{"compound": "BaSrRuNbO6", "space_group": "P63/mmc", "system": "(11-21) surface", "method": "DFT-r2SCAN", "remark": "perhaps lowered by a distortion", "specific surface energy [J m-2]": 1.39}
{"compound": "NbScNi2O6", "space_group": "R32, #155", "method": "r2SCAN+U", "mass density [g cm⁻³]": 5.35, "E_compound − E_competing phases [meV per atom]": 51}
{"compound": "KCuMoS4", "space_group": "I-4", "method": "diffusion Monte Carlo on cohesion (with LDA's fixed nodes)", "DMC cohesive energy [eV per atom]": 3.66}
{"compound": "CaLi4SeI4", "space_group": "P3m1, #156", "method": "AFQMC on cohesion (against r2SCAN)", "AFQMC correction to E_coh [eV per atom]": 0.11}
{"compound": "TaO2", "space_group": "Immm, #71", "method": "r2SCAN+rVV10", "formation enthalpy [eV per atom]": -2.93}
{"compound": "CuAl2-type Sn2Fe", "system": "double counting: fixed, bands: pbesol, kelvin: 600", "method": "PBEsol+DMFT at 600 K with a fixed double counting, paramagnetic", "DMFT gap in the paramagnetic phase [eV]": 0.0, "mass enhancement m*/m from DFT+DMFT": 3.90, "DMFT-calculated electronic heat capacity coefficient per f.u. [mJ/(mol K²)]": 62.1, "maximum persistent local magnetic moment along one axis in the paramagnetic state (DMFT) [μ_B]": 1.44, "maximum DMFT instantaneous local moment √⟨m_z²⟩ [μ_B]": 2.14}
{"compound": "V2ZrS5", "space_group": "C2/m, #12", "method": "r2SCAN+rVV10", "mass density [g cm⁻³]": 3.84, "E_compound − E_competing phases [meV per atom]": 50, "cohesive energy [eV per atom]": 5.31}
{"compound": "SiI4", "space_group": "I-42m, #121", "system": "(101)-oriented surface", "method": "DFT-r2SCAN", "ionization potential (IP) [eV]": 6.55}
{"compound": "TiCaP2O6", "space_group": "P-1, #2", "method": "r2SCAN+U", "formation enthalpy [eV per atom]": -2.76}
{"compound": "SnLa2BaTe2", "space_group": "C2/c, #15", "method": "DFT-r2SCAN", "shear modulus of elasticity [GPa]": 24, "Young modulus [GPa]": 60}
{"compound": "Sb2N2S3F12", "space_group": "C2, #5", "method": "DFT-r2SCAN", "formation enthalpy [eV per atom]": -1.70}
{"compound": "AlFe3Mg11Ag11O3F39", "space_group": "R3, #146", "method": "DFT-r2SCAN", "maximum magnetic moment on an individual atom [μ_B]": 3.67, "saturation magnetization [T]": 0.00, "magnetic energy difference ΔE = E_other − E_FM (lowest-energy other order) [meV per magnetic atom]": -333}
{"compound": "SrRuN", "space_group": "P42/mmc", "method": "DFT-PBEsol", "mass density [g cm⁻³]": 6.34, "E_compound − E_competing phases [meV per atom]": 135, "electronic density of states at the Fermi level N(E_F) [per eV per atom]": 0.62}
{"compound": "Na2Mg(SO3)2·2H2O", "space_group": "P-1", "method": "r2SCAN+rVV10", "shear modulus of elasticity [GPa]": 18, "Young modulus [GPa]": 46}
{"compound": "BaCl2", "space_group": "P63/mmc, #194", "method": "r2SCAN+rVV10", "magnetic moment per atom [μB per atom]": 0.00}
{"compound": "PdBaO2", "space_group": "Cmcm, #63", "method": "DFT-HSE06", "computed bandgap [eV]": 1.94}